Simulation summary

| Formula | Case | Functional | Remark | Result |
|---|---|---|---|---|
| clean anatase TiO2(101) surface | ordered monolayer of the phosphonic acid C2H7O3P (R-PO(OH)2 → RPO3H* + H*, R = ethyl, H* on a surface anion), 2.58 molecules per square nanometre, with 1 in the computational cell | rev-vdW-DF2 | not checked against measurements | reaction energy per molecule (from the uncoated surface and the gas, negative if favourable) -2.32 eV; reaction energy per area (from the uncoated surface and the gas, negative if favourable) -6.0 eV/nm² |
| peroxide-type STH defect (q = +2) in a-InGaZnO (In/Ga/Zn = 1/4/1) | on atoms within a few Å of an O site at the top of the valence band, originally bonded to Ga at 1.82 Å, Zn at 2.00 Å, In at 2.12 Å, Fermi level at the conduction band minimum, against the perfect film | HSE06 hybrid DFT | a learned potential made the glass; not checked against measurements, and a related check on crystals missed; one site in one model | formation energy (charge +2) 4.58 eV |
| Sc-doped tetragonal (P42/nmc) ZrO2 with Sc on 6.25% of cation sites and compensating vacancies on 1.56% of O sites | epitaxial constraint: polar phase (111), biaxial strain +1%, orientation of lowest energy for this phase, 1 SQS, Zr30Sc2O63 | r2SCAN meta-GGA | not checked against measurements | mean optical permittivity 5.00 |
| a-WO3 surface (4.1 OH nm⁻²) representing the native oxide of tungsten | reaction [C2H5O]* + MoO2Cl2 → Cl* + [C2H5O]MoO2Cl at a full inhibitor layer of ethanol (bound by EtOH + OH* → C2H5O* + H2O; 3.4 per nm²), less one molecule per cell,, A = 1.46 nm², P = 10 Pa | transition-state theory on r²SCAN+rVV10 | not checked against measurements; from a constrained structure, not a true saddle; one patch of a glass that a learned potential made; the true top may be higher; with estimated vibrations | log10 of the prefactor of the reaction from the adsorbed state in s⁻¹ (400 °C) 13.2; log10 of the rate constant of the reaction from the adsorbed state in s⁻¹ (400 °C) 5.8 |
| amorphous InGaZnO4 of low density (5.24 g/cm³) | Zn atom (bonded to 4 O; 3.39 Å from the defect) at interstitial H (charge -1; as H on metal; nearest metals Ga at 1.6 Å, Ga at 1.8 Å, Ga at 2.6 Å, Zn at 2.7 Å and Zn at 3.4 Å) | LAK on r²SCAN geometries | such values missed their lab check; a learned potential made the glass; usually not the lowest form at this charge | quadrupole coupling C_Q of ⁶⁷Zn -9.1 MHz |
| gas-phase ion-pair formation e⁻ + SiF3(OPh) → SiF3⁻ + OPh⁺ + e⁻ | - | PBE0-D3(BJ)//ωB97X-D3(BJ) | not checked against measurements | thermochemical threshold energy at 0 K 10.75 eV |
| BNB adsorbed on Ru(0001) | - | rev-vdW-DF2 | - | shortest bond from adsorbate B to surface Ru 2.11 Å; shortest bond from adsorbate N to surface Ru 2.18 Å; B-N bond length within the adsorbate 1.40 Å |
| am-In2O3 | O atom (bonded to 3 In; 3.79 Å from the defect) at an O vacancy holding one H (charge -1; as H on metal; the missing O was bonded to 3 In; nearest metals In at 2.1 Å, In at 2.4 Å, In at 2.5 Å, In at 3.2 Å and In at 3.6 Å) | r2SCAN meta-GGA | such values missed their lab check; a learned potential made the glass; it may ionize in a larger cell; metals trap two of the electrons, and in HSE06 such forms are almost never as stable as charge +1; includes a lasting rearrangement of the glass | quadrupole coupling C_Q of ¹⁷O 5.43 MHz; field-gradient asymmetry η 0.40 |
| gas-phase dissociative ionization e⁻ + NiCp2 → NiCp + Cp⁺ + 2 e⁻ | - | B2GP-PLYP-D3(BJ)//ωB97X-D3(BJ) | not checked against measurements | thermochemical threshold energy at 0 K 11.20 eV |
| Hf2Si2O5N2 in non-crystalline form | reaction Hf-O + HF → Hf-F + H-O of one molecule with one Hf-O bond, at one 1.89 Å bond picked as typical, with the attacked Hf bonded to 3 O and 2 N, and the leaving O to 1 Si and 1 Hf at an angle of 157° to the bond | r²SCAN+rVV10 | this method missed its lab check on reaction energies; a learned potential made the glass; the search is unsure in glasses with a metal; the attacked bond doesn't fully break | reaction energy (from the free gas and the empty glass, negative if favourable) -0.35 eV |
| α-germanium | manganese interstitial, net magnetization 5 μB (q = +2), 4 μB (q = +1) | r2SCAN meta-GGA | the carrier changes its orbital on the way; such barriers missed their lab check, and real ones can be far lower | classical capture barrier from the configuration-coordinate curves (hole capture at charge +1) 0.05 eV |
| formation of RhO* and hfac* from RhO(hfac)* on the Rh(111) substrate | hfac: hexafluoroacetylacetonate | harmonic transition-state theory on optB88-vdW//rev-vdW-DF2 | the same calculation in rev-vdW-DF2 missed its lab check on barriers | log10 of the forward rate constant in s⁻¹ (200 °C) 5.0; log10 of the forward rate constant in s⁻¹ (300 °C) 6.4; log10 of the forward rate constant in s⁻¹ (400 °C) 7.4; log10 of the backward rate constant in s⁻¹ (300 °C, per site at unit coverages) 11.3 |
| the gas-phase dissociative ionization e⁻ + RhO3 → RhO2⁺ + O + 2 e⁻ | - | CCSD(T)//ωB97X-D3(BJ) | not checked against measurements | thermochemical threshold energy at 0 K 13.02 eV |
| α-cristobalite SiO2(101) with 4.9 single silanols per nm² | reaction O-Hf(OMe)3* + H2S → O-Hf(OMe)2(SH)* + MeOH (co-reactant's ligand exchange; following O-H* + Hf(OMe)4 → O-Hf(OMe)3* + MeOH; the grafted Hf is bonded to one O and one OH of the surface), 1.63 nm² cell | transition-state theory on r²SCAN+rVV10 | this method missed its lab check on barriers; the products lie above the transition state | log10 of the rate constant of crossing the barrier in s⁻¹ (from the adsorbed state, 400 °C) 10.4 |
| Ge–Ge bond scission in GeH2(GeH3)-GeH3 (Ge cluster model) by aqueous OH⁻ in the presence of N(CH3)4⁺ | microsolvated by 3 additional H2O, c(preassociated etchant) = 1 mol/L, direct path without an adduct | ωB97M-V/C-PCM//B3LYP-D4 | this method missed its lab check; ωB97M-V's barriers for Ge and SiGe are far above those from measured etch rates | Gibbs energy barrier at 25 °C (largest rise from the reactants or any minimum reached first) 94.0 kJ/mol; log10 of the Eyring rate per bond in s⁻¹ (25 °C, 1 mol/L of preassociated etchant) -3.7 |
| adsorbed AlBr on Al-terminated Al3Ta(110) | - | rev-vdW-DF2 | the surface itself rearranges; some starts fell apart, so it may be short-lived | shortest bond from adsorbate Al to surface Al 2.49 Å; shortest bond from adsorbate Al to surface Ta 2.63 Å; Al-Br bond length within the adsorbate 2.37 Å |
| gaseous CoCl2(PMe3) | - | PBE0-D3(BJ) | a ground state's spin is unsure | dipole moment 7.08 D; HOMO energy -6.89 eV; theoretical HOMO-LUMO gap 4.45 eV; zero-point energy 306.2 kJ/mol; standard entropy at 298 K 475 J/(mol K); harmonic wavenumber of the strongest infrared band 436 cm-1 |
| the Mo adatom on Al-terminated A15 Mo3Al(210) | ideal cut, lowest-energy termination | RPBE | the same calculation in r2SCAN missed its lab check on pure metals' adatoms; a lower path may exist; this ideal face wouldn't be stable in equilibrium | migration barrier (across [001]) 2.30 eV; activation energy of diffusion, formation plus migration (across [001], stoichiometric crystal at 300 °C) 2.64 eV |
| gas-phase reaction Ir(MeCp)(chd) → Ir(MeCp) + chd | chd: 1,3-cyclohexadiene | a collision-limit estimate on ωB97M(2)//PBE0-D3(BJ) | not checked against measurements | log10 of an upper bound on the high-pressure rate constant in s⁻¹ (200 °C) -34.0; log10 of an upper bound on the high-pressure rate constant in s⁻¹ (300 °C) -24.4; log10 of an upper bound on the high-pressure rate constant in s⁻¹ (400 °C) -17.6 |
| gas-phase reaction Al(SiH3)3 → Al(SiH3)2 + SiH3 | - | ωB97M(2)//PBE0-D3(BJ) | not checked against measurements | bond dissociation enthalpy at 298 K 281.7 kJ/mol |
| wurtzite GaN with Li on 4.17% of the cation sites and Nb on 4.17% of the cation sites | stress-free, one quasi-random Ga44Li2Nb2N48 cell | DFT (PBEsol) | not checked against measurements | static permittivity perpendicular to c (at fixed strain) 10.83; static permittivity along c (at fixed strain) 12.38 |
| wurtzite GaN with Be on 12.5% of the cation sites and Sn on 12.5% of the cation sites | stress-free, one quasi-random Ga36Be6Sn6N48 cell | DFT (PBEsol) | not checked against measurements | longitudinal sound speed along c at open circuit 7.65 km/s |
| the gas-phase reaction GaMe2(SMe) → GaMe2 + SMe | - | PBE0-D3(BJ) | not checked against measurements | bond dissociation enthalpy at 298 K 341.2 kJ/mol; reaction entropy at 298 K and 1 bar 161 J/(mol K) |
| Si(111) with a full layer of H, one on each top Si atom | etch step (*Si)SiH2(OH) + HF(g) + H2O(g) → *SiH + H2O(g) + SiH2F(OH)(g) (HF breaking the last Si-Si back bond, with H2O as the proton's relay), 1.15 nm^2 surface supercell | RPBE//r²SCAN+rVV10 | r2SCAN+rVV10 missed its lab check on barriers | activation barrier (from the adsorbed state) 1.44 eV; transition-state energy (relative to the separated reactants) 1.00 eV; reverse barrier (from the adsorbed products) 2.25 eV |